Calculated properties

Calculations on BaBi2O6 (space group P-31m, #162) with PET-OMAD-S (machine-learned potential) yield a B0 of 70 GPa.
With r2SCAN+D3(BJ)-ATM, we obtain for ordered Cs2CdSe1.5S0.5 (space group Cm, #8) a formation energy of -1.2 eV atom⁻¹.
Calculations on Sr5Ca3N4Se (space group Cm, #8) with DFT-r2SCAN (remark: doubtful: the cell and its end members may not have kept one structure) yield an alloy formation enthalpy from the F-43m parent compounds Ca8N4Se and Sr8N4Se of -15.39 meV atom⁻¹.
As measured, unstrained FePt3 (Cu3Au type, Pm-3m) has an ordered moment of 3.3 μB (for Fe, atomically ordered, neutron diffraction). With DFT-HSE06, we obtain for L12 FePt3 (space group Pm-3m, #221) (+3% uniaxial strain along [110]) (remark: not the ground state) a mean density of states in a window of roughly ±0.2 eV centred on EF of 0.350 states/eV per atom, an electron spin polarization in an energy window around EF of -17.86 %, a highest spin moment of any atom of 3.853 Bohr magnetons, an E_strain of 10.76 meV atom⁻¹ and a stress along the uniaxial loading direction (positive for tension) of 7.019 GPa.
With DFT-r2SCAN, we obtain for Ta2NbWRu2 (space group Cmmm, #65) (at 5 GPa) a cell volume per atom of 16 Å^3/atom.
With DFT-PBEsol, we obtain for Be3HgS3Se (space group R3m, #160) (remark: without LO-TO splitting) a maximum zone-center phonon frequency (no LO-TO splitting) of 618 cm^-1.
Calculations on TaW2B6 (space group R-3m, #166) with DFT-PBEsol yield a lowest optical phonon frequency at Γ (imaginary shown as negative) of 109.4 cm^-1.
With MACE-MPA-0 (machine-learned potential), we obtain for BSi2As (space group I-42d) (-0.75% biaxial strain in the (001) plane) an E_strain of 0.645 meV atom⁻¹ and an average in-plane normal stress (+ tensile, − compressive) of -0.864 GPa.